With r2SCAN meta-GGA, we obtain for Mg2HfSnO6 in R3, No. 146 (remark: signs depend on the cell's orientation) a piezoelectric tensor component e11 of -0.01 C/m2, a piezoelectric tensor component e14 of -0.04 C/m2, a piezoelectric tensor component e15 of 0.29 C/m2, a piezoelectric tensor component e22 of 0.24 C/m2, a piezoelectric tensor component e31 of -0.53 C/m2 and a piezoelectric tensor component e33 of -0.47 C/m2.
With r2SCAN meta-GGA, we obtain for NaNbS6 in Cc, No. 9 (remark: signs depend on the cell's orientation) a piezoelectric tensor component e31 of 0.22 C/m2, a piezoelectric tensor component e32 of -0.01 C/m2, a piezoelectric tensor component e33 of 0.01 C/m2 and a piezoelectric tensor component e35 of -0.02 C/m2.
With r2SCAN meta-GGA, we obtain for Y2Si3O3N4 melilite (remark: signs depend on the cell's orientation) a piezoelectric tensor component e14 of 0.42 C/m2 and a piezoelectric tensor component e36 of 0.10 C/m2.
With r2SCAN+rVV10 and r2SCAN, we obtain for AgZnGaSe3 in Cm (remark: signs depend on the cell's orientation) a piezoelectric tensor component e31 of -0.02 C/m2, a piezoelectric tensor component e32 of 0.02 C/m2, a piezoelectric tensor component e33 of -0.08 C/m2 and a piezoelectric tensor component e35 of -0.09 C/m2.
Calculations on SnV3O8 in P1 with PBEsol+U (remark: signs depend on the cell's orientation) yield a piezoelectric tensor component e21 of -0.21 C/m2, a piezoelectric tensor component e22 of -0.12 C/m2, a piezoelectric tensor component e23 of -0.21 C/m2, a piezoelectric tensor component e24 of -0.16 C/m2, a piezoelectric tensor component e25 of -0.03 C/m2 and a piezoelectric tensor component e26 of 0.31 C/m2.
With r2SCAN meta-GGA, we obtain for Bi2OS2 in Cmc21, No. 36 (remark: signs depend on the cell's orientation) a piezoelectric tensor component e15 of -1.06 C/m2, a piezoelectric tensor component e24 of 0.59 C/m2, a piezoelectric tensor component e31 of -0.78 C/m2, a piezoelectric tensor component e32 of 0.10 C/m2 and a piezoelectric tensor component e33 of -1.33 C/m2.
Calculations on Ba2NbO(PO4)2F in P21, No. 4 with r2SCAN meta-GGA (remark: signs depend on the cell's orientation) yield a piezoelectric tensor component e14 of 0.03 C/m2, a piezoelectric tensor component e16 of 0.01 C/m2, a piezoelectric tensor component e21 of 0.03 C/m2, a piezoelectric tensor component e22 of -0.06 C/m2, a piezoelectric tensor component e23 of 0.02 C/m2 and a piezoelectric tensor component e25 of -0.02 C/m2.
Calculations on Ag2NiGeS4 in P1, No. 1 with r2SCAN and PBEsol+U (remark: signs depend on the cell's orientation) yield a piezoelectric tensor component e31 of 0.01 C/m2, a piezoelectric tensor component e32 of 0.03 C/m2, a piezoelectric tensor component e33 of -0.06 C/m2, a piezoelectric tensor component e34 of 0.02 C/m2, a piezoelectric tensor component e35 of 0.00 C/m2 and a piezoelectric tensor component e36 of 0.03 C/m2.
Calculations on Sr4Zr4O11 in Pm, No. 6 with r2SCAN meta-GGA (remark: signs depend on the cell's orientation) yield a piezoelectric tensor component e11 of -1.17 C/m2, a piezoelectric tensor component e12 of 0.01 C/m2, a piezoelectric tensor component e13 of -0.52 C/m2, a piezoelectric tensor component e15 of -0.03 C/m2, a piezoelectric tensor component e24 of 0.29 C/m2 and a piezoelectric tensor component e26 of -0.14 C/m2.
With r2SCAN+U and HSE06, we obtain for NaGdCoWO6 in P21, No. 4 (remark: signs depend on the cell's orientation) a piezoelectric tensor component e34 of 0.49 C/m2 and a piezoelectric tensor component e36 of 0.03 C/m2.
Calculations on Li2In2GeSe6 in Cc, No. 9 with r2SCAN+rVV10 and r2SCAN (remark: signs depend on the cell's orientation) yield a piezoelectric tensor component e11 of 0.24 C/m2, a piezoelectric tensor component e12 of -0.04 C/m2, a piezoelectric tensor component e13 of 0.02 C/m2, a piezoelectric tensor component e15 of 0.11 C/m2, a piezoelectric tensor component e24 of 0.15 C/m2 and a piezoelectric tensor component e26 of -0.16 C/m2.
Calculations on Ag5VS4F2 in Amm2, No. 38 with r2SCAN meta-GGA (remark: signs depend on the cell's orientation) yield a piezoelectric tensor component e15 of -0.63 C/m2, a piezoelectric tensor component e24 of 0.45 C/m2, a piezoelectric tensor component e31 of -0.31 C/m2, a piezoelectric tensor component e32 of 0.05 C/m2 and a piezoelectric tensor component e33 of -0.47 C/m2.
With r2SCAN meta-GGA, we obtain for HgP2 in Pna21, No. 33 (remark: signs depend on the cell's orientation) a piezoelectric tensor component e15 of 0.03 C/m2, a piezoelectric tensor component e24 of 0.05 C/m2, a piezoelectric tensor component e31 of -0.27 C/m2, a piezoelectric tensor component e32 of -0.25 C/m2 and a piezoelectric tensor component e33 of -0.07 C/m2.
With r2SCAN meta-GGA, we obtain for Na4MgSi2Se6 in C2, No. 5 (remark: signs depend on the cell's orientation) a piezoelectric tensor component e34 of 0.03 C/m2 and a piezoelectric tensor component e36 of -0.03 C/m2.
With r2SCAN meta-GGA, we obtain for VIrSn in F-43m (remark: signs depend on the cell's orientation) a piezoelectric tensor component e14 of -2.01 C/m2.
With r2SCAN meta-GGA, we obtain for γ-Bi2MoO6 (remark: signs depend on the cell's orientation) a piezoelectric tensor component e15 of 2.63 C/m2, a piezoelectric tensor component e24 of -0.09 C/m2, a piezoelectric tensor component e31 of 1.86 C/m2, a piezoelectric tensor component e32 of 0.98 C/m2 and a piezoelectric tensor component e33 of 3.07 C/m2.
Calculations on CuGaAl4Se8 in P-42m, No. 111 with r2SCAN meta-GGA (remark: signs depend on the cell's orientation) yield a piezoelectric tensor component e14 of -0.08 C/m2 and a piezoelectric tensor component e36 of -0.07 C/m2.
Calculations on MgBeTe2 in I-42d, No. 122 with r2SCAN+rVV10 and r2SCAN (remark: signs depend on the cell's orientation) yield a piezoelectric tensor component e14 of 0.02 C/m2 and a piezoelectric tensor component e36 of 0.08 C/m2.
Calculations on Sb6O5F8 in P1, No. 1 with r2SCAN+rVV10 and r2SCAN (remark: signs depend on the cell's orientation) yield a piezoelectric tensor component e21 of 0.00 C/m2, a piezoelectric tensor component e22 of -0.26 C/m2, a piezoelectric tensor component e23 of -0.10 C/m2, a piezoelectric tensor component e24 of -0.24 C/m2, a piezoelectric tensor component e25 of -0.08 C/m2 and a piezoelectric tensor component e26 of -0.20 C/m2.
Calculations on KSr4(BO3)3 in Ama2, No. 40 with r2SCAN meta-GGA (remark: signs depend on the cell's orientation) yield a piezoelectric tensor component e15 of 0.03 C/m2, a piezoelectric tensor component e24 of -0.16 C/m2, a piezoelectric tensor component e31 of -0.08 C/m2, a piezoelectric tensor component e32 of 0.03 C/m2 and a piezoelectric tensor component e33 of 0.15 C/m2.
Calculations on MgTiNi2Bi2 in I-42d with r2SCAN meta-GGA (remark: signs depend on the cell's orientation) yield a piezoelectric tensor component e14 of -0.29 C/m2 and a piezoelectric tensor component e36 of -0.26 C/m2.
Calculations on TmAgTe2 in P-421m with r2SCAN+rVV10 and r2SCAN (remark: signs depend on the cell's orientation) yield a piezoelectric tensor component e14 of -0.10 C/m2 and a piezoelectric tensor component e36 of -0.54 C/m2.
With r2SCAN meta-GGA, we obtain for wurtz-kesterite Ag2ZnSiS4 (remark: signs depend on the cell's orientation) a piezoelectric tensor component e31 of 0.02 C/m2, a piezoelectric tensor component e32 of -0.02 C/m2, a piezoelectric tensor component e33 of 0.04 C/m2 and a piezoelectric tensor component e35 of 0.17 C/m2.
Calculations on Be2Ge2AsP3 in C2, No. 5 with r2SCAN meta-GGA (remark: signs depend on the cell's orientation) yield a piezoelectric tensor component e34 of 0.11 C/m2 and a piezoelectric tensor component e36 of 0.09 C/m2.
Calculations on Be2SnSiP4 in I-4, No. 82 with r2SCAN meta-GGA (remark: signs depend on the cell's orientation) yield a piezoelectric tensor component e14 of -0.09 C/m2, a piezoelectric tensor component e15 of -0.03 C/m2, a piezoelectric tensor component e31 of -0.04 C/m2 and a piezoelectric tensor component e36 of -0.05 C/m2.
With r2SCAN meta-GGA, we obtain for Nb2NiRuSn2 in I-42d, No. 122 (remark: signs depend on the cell's orientation) a piezoelectric tensor component e14 of 1.12 C/m2 and a piezoelectric tensor component e36 of 1.16 C/m2.
With r2SCAN meta-GGA, we obtain for InAsO3 in R3m, No. 160 (remark: signs depend on the cell's orientation) a piezoelectric tensor component e15 of -0.46 C/m2, a piezoelectric tensor component e22 of 0.58 C/m2, a piezoelectric tensor component e31 of -0.43 C/m2 and a piezoelectric tensor component e33 of -0.12 C/m2.
With r2SCAN meta-GGA, we obtain for Ba3SiO5 in P-43m (remark: signs depend on the cell's orientation) a piezoelectric tensor component e14 of 0.73 C/m2.
Calculations on Li2EuSiO4 in P3121 with PBEsol+U (remark: signs depend on the cell's orientation) yield a piezoelectric tensor component e11 of 0.17 C/m2 and a piezoelectric tensor component e14 of -0.03 C/m2.
With r2SCAN+rVV10 and r2SCAN, we obtain for Ba2S3 in I41md (remark: signs depend on the cell's orientation) a piezoelectric tensor component e15 of -0.65 C/m2, a piezoelectric tensor component e31 of -0.17 C/m2 and a piezoelectric tensor component e33 of 0.13 C/m2.
Calculations on BaLuFe4O7 in P21, No. 4 with r2SCAN+U and HSE06 (remark: signs depend on the cell's orientation) yield a piezoelectric tensor component e34 of 0.71 C/m2 and a piezoelectric tensor component e36 of 0.44 C/m2.
With r2SCAN+rVV10 and r2SCAN, we obtain for sulvanite Cu3NbTe4 in P-43m, No. 215 (remark: signs depend on the cell's orientation) a piezoelectric tensor component e14 of -0.10 C/m2.